First-principles data

Calculations on the reaction AlH3* → AlH2* + H* on Ru(0001) with RPBE//rev-vdW-DF2 yield a reaction barrier measured from the adsorbed reactant of 0.09 eV and an energy of the activated complex relative to the reactant in the gas phase of -3.00 eV. Calculations on the reaction MoCp(CO)2(NO)* → Mo(cyclo[CCHCHCHCH])(CO)2(NO)* + H* on Mo(111) with rev-vdW-DF2 (remark: this method missed its lab check; the barrier may be too low, as DFT didn't follow the whole path; it probably has a faster way to split) yield a reaction barrier measured from the adsorbed reactant of 1.01 eV and an energy of the activated complex relative to the reactant in the gas phase of -4.48 eV.